Formula, Space group, Functional, Result
cubic MgSc6S8, Fm-3m, r2SCAN, plasma energy (minimum over polarisation directions) 4.64 eV; intermediate-to-maximum principal plasma frequency ratio 1; solar absorptance αs (flat surface) 53 %; visible light transmission (VLT) at 200 nm film thickness 26 %; −ε1/ε2 at 555 nm 0.00; spectral reflectance at 555 nm 2 %
trigonal Li7Pb2, P-3m1, r2SCAN, plasma energy (minimum over polarisation directions) 2.70 eV; intermediate-to-maximum principal plasma frequency ratio 1; solar absorptance αs (flat surface) 50 %; visible light transmission (VLT) at 10 nm film thickness 46 %; −ε1/ε2 at 532 nm 0.00; spectral reflectance at 532 nm 33 %
monoclinic Na3W2O7, P21/c, r2SCAN+rVV10, plasma energy (minimum over polarisation directions) 0.01 eV; intermediate-to-maximum principal plasma frequency ratio 0.99; solar absorptance αs (flat surface) 59 %; visible light transmission (VLT) at 10 nm film thickness 97 %; −ε1/ε2 at 633 nm 0.00; spectral reflectance at 633 nm 1 %
monoclinic Ho8Bi3O8Te, C2/m, r2SCAN, plasma energy (minimum over polarisation directions) 0.24 eV; intermediate-to-maximum principal plasma frequency ratio 0.49; solar absorptance αs (flat surface) 57 %; visible light transmission (VLT) at 10 nm film thickness 82 %; −ε1/ε2 at 633 nm 0.00; spectral reflectance at 633 nm 32 %